According to r2SCAN with HSE06 band edges, the H interstitial in Cu3POSe3 in Cm has a (-/+) CTL above the VBM of 0.59 eV and a (-/+) CTL below the CBM of 0.68 eV.